First-principles data

According to r²SCAN, GaIn4IrY (P4/mmm) has a bare conduction-electron plasma energy Ep of 4.89 eV, a lowest principal unscreened plasma frequency of 4.16 eV, a lowest plasmon frequency of 12.79 eV, a plasmonic quality factor −ε1/ε2 at 633 nm of 0.05, a solar energy absorption of an opaque layer of 38 % and a fraction of daylight transmitted by a 10-nm-thick film of 20 %.
According to r2SCAN+rVV10, YBa2TlS5 (Cmc21) has a volume of 26.6 A^3/atom.
According to r2SCAN+rVV10, La4GaAsSe2 (P2/m) has an average imaginary part of the interband relative permittivity (800–2500 nm) of 20.
At the r²SCAN level, GaMoVC (P-6m2) shows a principal EFG component Vzz at the V site of 0.57 ×10²¹ V/m², an asymmetry parameter η of the V EFG tensor of 0.00, an absolute value of the nuclear quadrupole coupling constant of vanadium of 0.717 MHz, a highest NQR transition frequency for V of 0.154 MHz, a principal EFG component Vzz at the Mo site of 1.99 ×10²¹ V/m² and an asymmetry parameter η of the Mo EFG tensor of 0.00.
According to r2SCAN+rVV10 shifted to the HSE06 gap, Mg(ClO2)2·6H2O (P42/nmc) has a lowest photon energy with direct absorption coefficient α_dir ≥ 1 μm⁻¹ of 5.26 eV, a calculated absorption onset energy minus bandgap of 0.15 eV, a lowest photon energy with direct absorption coefficient α_dir ≥ 10 μm⁻¹ of 7.37 eV, an absorption coefficient at 589 nm from direct transitions of 0.00 per μm and a theoretical maximum power conversion efficiency of a 0.5 μm thick solar cell from direct absorption of 0.0 %.
According to r²SCAN, NpBiO4 (P4/mmm) has a Js of 0.29 T.
At the r2SCAN+rVV10 level, C7H7CaNO6 (C2/c) shows a volume of 10.1 A^3/atom.
At the r²SCAN level, Nb2TmRb3O8 (P-3m1) (remark: 4f levels left out) shows a calculated smallest valence-to-conduction band separation at the same k-point of 5.02 eV.